First-principles data

| Compound | Symmetry | Case | Functional | Result |
|---|---|---|---|---|
| HgCdSbBr | Pmma | - | NEVPT2 | energy of Co²⁺'s ⁴T1(F) band 0.598 eV; energy of Co²⁺'s ⁴T1(P) band 2.21 eV |
| RhBi17Y6O36 | P1 | - | r2SCAN | shear modulus 24 GPa; Young's modulus 62 GPa |
| AlGe | P21/c | - | r2SCAN | net magnetic moment 0.00 μB per atom |
| ordered BaZr0.25Ti0.75O3 | I4mm | - | r2SCAN | volume 13.4 Å³ per atom |
| Mg2GeS4 | Pnma | wavelength: 589 | HSE06 with independent particles, at 589 nm | refractive index at 589 nm, if that lies below the direct gap, on HSE06's bands 2.30; birefringence at 589 nm, if that lies below the direct gap, on HSE06's bands 0.115 |
| AgGe2Te3 | P-3m1 | - | r2SCAN+rVV10 | density 6.97 g/cm³; energy above competing phases 21 meV/atom; cohesive energy 3.16 eV/atom; states at Fermi level 0.36 per eV per atom |
| Hf3ScSi4 | Pm | - | r2SCAN | elongation of the equilibrium shape 1.08; flatness of the equilibrium shape 1.08; share of the equilibrium shape on its main form of face 34 %; mean surface energy of the equilibrium shape 1.70 J/m²; formation energy of a 5 nm particle -0.610 eV per atom; sphericity of the equilibrium shape 0.92 |
| SnTiS2 | R-3m | - | HSE06 | theoretical band gap 0.00 eV |
| (001) MoZr5 surface | C2/m | - | r2SCAN | surface energy 1.61 J/m² |
| SnGa2O4 | Ama2 | interstitial Br (Br(i)) | the study of a defect (r2SCAN, against HSE06's band edges) | defect's formation energy in mid-gap, under the growth that favours it 1.83 eV; interstitial's formation energy in mid-gap, from its element 0.59 eV |
| Ga2GeS | I-42d | - | HSE06+D3 | volume 21.4 Å³ per atom |
| Ce3AsS3 | P213 | - | r2SCAN | density 5.83 g/cm³; energy above competing phases 7 meV/atom; cohesive energy 5.60 eV/atom |